Simulation summary

compound  space group  theory  O–neighbour distance averaged over the 2 closest atoms [Å]  S–neighbour distance averaged over the 2 closest atoms [Å]
Ti2Si2N4SO  Cm  DFT-PBE  1.662  2.261